Calculated properties

Task: estimate the DFT-PBEsol result for Ga at the In position in bixbyite In2O3 in Ia-3 (S6 site of the In sublattice, no net charge).
Answer: shortest Ga–O distance around Ga (×6) 2.05 Å and Ga–O stretching force constant for the 6 nearest O neighbors 1.5 eV/Å²

Task: estimate the DFT-HSE06 result for Ga at the Al position in α-Al2O3 in R-3c (charge state q = 0).
Answer: shortest Ga–O distance around Ga (×3) 1.89 Å, Ga–O stretching force constant for the 3 nearest O neighbors 8.7 eV/Å², distance from Ga to each of its 4th through 6th closest O neighbors 2.05 Å and Ga–O stretching force constant for the 4th to 6th nearest O atoms 1.9 eV/Å²